protonolysis reaction Al(CH3)2Cl + (CH3)2NNH2 → Al(CH3N(CH3)NH)(CH3)Cl + CH4 in the gas phase / ωB97X-D3(BJ) / first reactant's reacting Al–C bond length 1.94 angstrom / Mayer bond order (MBO) of the reactive Al–C bond in the first reactant 1.10 / Hirshfeld atomic charge on aluminum in reactant 1 0.58 e / H–N bond length (reacting bond, second reactant) 1.01 angstrom / MBO(H–N) for the reacting bond in the second reactant 0.99
bare GaAs(110), F atom (in F5W; bonded to W; F-W 1.87 Å) of the adsorbed product of the step WF6 → WF5* + F*, coverage 0.74 per nm² / HSE06 ΔSCF on r2SCAN+rVV10 geometries (remark: not checked against measurements; the product may have lower forms; less sure, as electrons probably drifted into a level that the hole pulls down) / F 1s XPS chemical shift referenced to the F atom bonded to W in the free WF6 molecule -3.96 eV
GaN(0001) surface with spectator H adatoms away from the reaction site, reaction H2O(g) + C2H5* → OH* + C2H6(g) (exchange with a surface group; the molecule's H atom bonds to the surface group's C atom, and the rest of the molecule stays on the surface) at a surface Ga atom, H on three top atoms in four, a neighbouring Ga bears H, 1.05 nm² cell / HSE06-D3(BJ)//r2SCAN+rVV10 (remark: not checked against measurements) / surface reaction barrier from the adsorbed reactant, E_act 1.02 eV / ΔETS with reactants at infinite separation as reference -0.32 eV / reverse activation barrier measured from the adsorbed final state 0.60 eV
SiO2/Si(001) (model 3), Si atom (bonded to 3 O at 1.61 to 1.62 Å and 1 Cl at 2.03 Å; bonded to the added Cl; 3.7 Å into the amorphous SiO2 from the interface) at an O dangling bond (backed by one Si) with Cl in place of the O (charge 0; 5.5 Å into the amorphous SiO2 from the interface) in a stack / PBEsol ΔSCF on HSE06 geometries (remark: atoms' shifts narrowly missed their lab check; one small model of the interface; the frozen core made Si's shifts 12% too large in test molecules) / change in the same atom's Si 2p binding energy on introducing the defect 0.41 eV / initial-state term of ΔEB(Si 2p) relative to the same atom in the defect-free model 0.66 eV / contribution of final-state screening to the silicon 2p XPS shift compared with the same atom without the defect -0.25 eV
bare Mo(110), band of the symmetric Mo-B stretch of B bonded to four Mo (one mode per cell) at the reacting site after the step BH3 → BH2* + H*, 1.1 nm² cell / rev-vdW-DF2 (remark: such values missed their lab check in r2SCAN+rVV10; the product may have lower forms) / harmonic frequency 523 cm⁻¹
tungsten (#229), ordered alloy formed by replacing 1 out of every 16 W atoms with Rh, neutral W15Rh cell of symmetry Pm-3m / r²SCAN (remark: good to about 1 Å³) / solute-induced change in volume ΔV per atom of rhodium, referenced to the pure matrix -1.6 Å^3
tetragonal (P42/nmc) ZrO2:Tb with Tb at a cation-site fraction of 12.5% and compensating V_O at an O-site fraction of 3.12%, stress-free, one quasi-random Zr28Tb4O62 cell / r²SCAN (remark: the same calculation in r2SCAN+rVV10 missed its lab check; the tetragonal cell is distorted, and is tetragonal only on average) / mean static relative permittivity at constant strain 36.1 / smallest principal value of εr^S (static) 30.0 / median principal value of the static relative permittivity tensor, constant strain 35.4 / maximum principal value of the clamped static dielectric tensor (constant strain) 42.8
BCl(NC4H8) + Cl⁻ channel of DEA to gaseous BCl2(NC4H8), ligand: pyrrolidino / r2SCAN-D4//ωB97X-D3(BJ) (remark: not checked against measurements) / thermochemical threshold Eth(0 K) 1.49 eV